Simulation summary

HSE06 gives the Si_3≡Si• defect near the interface of SiO2 on Si-strained Si0.75Ge0.25(001) (0.8 Å into the Si0.75Ge0.25 from interface 2, total charge 0, reaction: Si-F + H2O → Si-OH + HF) (remark: one path at one site in one model; may include a change elsewhere in the stack; not checked against measurements) an energy of the initial state relative to the neutral passivated site alone and H2O in the gas of 0.69 eV, an energy of the transition state relative to the neutral passivated site alone and H2O in the gas of 1.37 eV and an energy of the final state relative to the neutral passivated site alone and H2O in the gas of 0.98 eV.
r²SCAN+rVV10 gives an O_3≡Si• defect near the interface of SiO2 on the polar faces of 4H-SiC (4.6 Å into the amorphous SiO2 from interface 1, the Si face, (0001), of 4H-SiC against SiO2, total charge 0, reaction: Si-Cl + H2O → Si-OH + HCl) (remark: one path at one site in one model; an end point may not be fully relaxed; not checked against measurements) an energy of the initial state relative to the neutral passivated site alone and H2O in the gas of -0.46 eV.
HISS gives a silicon dangling bond back-bonded to three silicon atoms near the interface of Si2N2O with Si(001) (1.0 Å into the Si from interface 2, total charge 0, reaction: Si-H + H2O → Si-OH + H2) (remark: one path at one site in one model; not checked against measurements) an energy of the initial state relative to the neutral passivated site alone and H2O in the gas of 0.47 eV, an energy of the transition state relative to the neutral passivated site alone and H2O in the gas of 1.93 eV and an energy of the final state relative to the neutral passivated site alone and H2O in the gas of 0.54 eV.
HISS predicts that near-interface Si dangling bond (back bonds: 2 Si, 1 O) in Al2O3 on Si(001) (0.6 Å into the Si from interface 1, the upper (001) face of Si against Al2O3, total charge 0, reaction: Si-H + H2O → Si-OH + H2) (remark: one path at one site in one model; not checked against measurements) has an energy of the initial state relative to the neutral passivated site alone and H2O in the gas of -0.13 eV, an energy of the transition state relative to the neutral passivated site alone and H2O in the gas of 1.29 eV and an energy of the final state relative to the neutral passivated site alone and H2O in the gas of -0.05 eV.
HISS gives a near-interface Si dangling-bond defect (two Ge neighbors, one O neighbor) in HfO2/SiO2/strained Si0.75Ge0.25(001) (lattice-matched in plane to Si) (0.4 Å into the Si0.75Ge0.25 from interface 4, the lower (001) face of Si0.75Ge0.25 against SiO2, total charge 0, reaction: Si-H + H2O → Si-OH + H2) (remark: one path at one site in one model; the molecule starts bonded to another atom; not checked against measurements) an energy of the initial state relative to the neutral passivated site alone and H2O in the gas of -1.30 eV.
RPBE gives a Si dangling bond (backed by three Si, a model of the Pb1 centre) near the interface of Si(001)/SiO2 system (0.6 Å into the Si from interface 2, total charge 0, reaction: Si-H + H2O → Si-OH + H2) (remark: one path at one site in one model; not checked against measurements) an energy of the initial state relative to the neutral passivated site alone and H2O in the gas of 0.66 eV and an energy of the transition state relative to the neutral passivated site alone and H2O in the gas of 2.06 eV.